## FeN (iron mononitride) (F$\bar{4}$3m)
r2SCAN results
stiffness matrix element C$_{11}$: 225 GPa
stiffness matrix element C$_{12}$: 140 GPa
stiffness matrix element C$_{44}$: 77.9 GPa

## MgNb$_2$Ir$_3$Sb$_3$ (Cc)
r2SCAN results
stiffness matrix element C$_{46}$: -7.2 GPa

## MgHf$_2$Ga$_2$ (P4/mbm)
r2SCAN results
stiffness matrix element C$_{11}$: 187 GPa
stiffness matrix element C$_{12}$: 51.0 GPa
stiffness matrix element C$_{13}$: 95.8 GPa
stiffness matrix element C$_{33}$: 147 GPa
stiffness matrix element C$_{44}$: 113 GPa
stiffness matrix element C$_{66}$: 97.0 GPa

## Ca$_2$Rh$_2$InSn$_3$ (Cm)
r2SCAN results
stiffness matrix element C$_{44}$: 65.9 GPa
stiffness matrix element C$_{55}$: 42.4 GPa
stiffness matrix element C$_{66}$: 32.7 GPa
stiffness matrix element C$_{15}$: 0.7 GPa
stiffness matrix element C$_{25}$: 1.3 GPa
stiffness matrix element C$_{35}$: 0.1 GPa

## Mg3Ag2Al (P4/mmm)
r2SCAN results
stiffness matrix element C$_{11}$: 75.6 GPa
stiffness matrix element C$_{12}$: 61.5 GPa
stiffness matrix element C$_{13}$: 61.6 GPa
stiffness matrix element C$_{33}$: 67.3 GPa
stiffness matrix element C$_{44}$: 58.5 GPa
stiffness matrix element C$_{66}$: 49.5 GPa

## C$_7$H$_{11}$NO$_5$ (P$\bar{1}$)
r2SCAN+rVV10 results
stiffness matrix element C$_{45}$: 1.6 GPa
stiffness matrix element C$_{46}$: -0.2 GPa
stiffness matrix element C$_{56}$: 0.1 GPa

## Pt$_2$MnSi (Cmcm)
r2SCAN results
stiffness matrix element C$_{44}$: 61.2 GPa
stiffness matrix element C$_{55}$: 82.9 GPa
stiffness matrix element C$_{66}$: 79.2 GPa

## ZrCoCu2 (I4/mmm)
r2SCAN results
stiffness matrix element C$_{11}$: 207 GPa
stiffness matrix element C$_{12}$: 156 GPa
stiffness matrix element C$_{13}$: 127 GPa
stiffness matrix element C$_{33}$: 223 GPa
stiffness matrix element C$_{44}$: 81.5 GPa
stiffness matrix element C$_{66}$: 36.0 GPa

## PtAuF$_6$ (P$\bar{1}$)
r2SCAN results
stiffness matrix element C$_{45}$: 4.0 GPa
stiffness matrix element C$_{46}$: 6.1 GPa
stiffness matrix element C$_{56}$: 8.3 GPa

## La$_2$ScHfP$_4$ (P2/m)
r2SCAN results
stiffness matrix element C$_{44}$: 79.2 GPa
stiffness matrix element C$_{55}$: 78.2 GPa
stiffness matrix element C$_{66}$: 59.9 GPa
stiffness matrix element C$_{15}$: -22.7 GPa
stiffness matrix element C$_{25}$: 23.0 GPa
stiffness matrix element C$_{35}$: -0.4 GPa

## ScHfPd$_2$ (P4/mmm)
r2SCAN results
stiffness matrix element C$_{11}$: 192 GPa
stiffness matrix element C$_{12}$: 108 GPa
stiffness matrix element C$_{13}$: 125 GPa
stiffness matrix element C$_{33}$: 169 GPa
stiffness matrix element C$_{44}$: 46.2 GPa
stiffness matrix element C$_{66}$: 27.2 GPa

## Y$_5$IrAg$_4$ (P4/mmm)
r2SCAN results
stiffness matrix element C$_{11}$: 115 GPa
stiffness matrix element C$_{12}$: 69.7 GPa
stiffness matrix element C$_{13}$: 62.5 GPa
stiffness matrix element C$_{33}$: 111 GPa
stiffness matrix element C$_{44}$: 35.4 GPa
stiffness matrix element C$_{66}$: 33.2 GPa